Calculated properties

Q: What does r²SCAN give for Co substituting for Cu at the Σ5 (310)[001] symmetric tilt grain boundary in fcc Cu (one Co atom per 0.20 nm² of boundary, pulled along its normal at 0 K with the lateral lattice held, 40-site bicrystal 3.6 Å across at its narrowest with boundaries 12 Å apart, strain counted from the clean bicrystal's length, tension positive)?
A: The normal stress σn (ε = 0%) is 1.0 GPa, the normal stress σn (ε = 3%) is 5.9 GPa, the normal stress σn (ε = 6%) is 10.2 GPa, the normal stress σn (ε = 9%) is 13.4 GPa, the normal stress σn (ε = 12%) is 15.7 GPa and the normal stress σn (ε = 15%) is 17.6 GPa.